Pt2Sc2O7 in Fd-3m, no. 227 by r²SCAN => magnetic moment 0.00 μB/atom
Tb6NiBr10 in P-1 by r2SCAN+rVV10 (remark: 4f moments left out) => magnetic moment 0.00 μB/atom
CuGa5O8 in F-43m by r²SCAN => magnetic moment 0.00 μB/atom
β-sodium gallate by HSE06 => magnetic moment 0.00 μB/atom
Li2MgHf2N4 in P3m1, no. 156 by r²SCAN => magnetic moment 0.00 μB/atom
HoS in Fm-3m by HSE06 (remark: 4f moments left out) => magnetic moment 0.00 μB/atom
FeIrGaGe in F-43m, no. 216 by r²SCAN => magnetic moment 0.00 μB/atom
orthorhombic magnesium silicon nitride in Pna21, no. 33 by LDA => magnetic moment 0.00 μB/atom